SevenNet-l3i5 (machine-learned potential) gives V2Ir3Si in No. 123 a K0 of 313 GPa.
PET-MAD-S 1.6 (machine-learned potential) predicts that RbHg4P2Bi in No. 166 has a K0 of 38 GPa.
PET-OMat-S (machine-learned potential) gives CdHg2Zn2Te5 in R3m a K0 of 36 GPa.
GGA-PBEsol predicts that SrHfF6 in Fm-3m has a K0 of 52 GPa.